1. triclinic InAl2B2As5 (No. 1), P1 order with 63% unlike pairs: MS-PBEl (remark: doubtful: it includes the strain energy of another functional's geometry) energy relative to the Cm ordering with 37% unlike pairs -21.86 meV atom⁻¹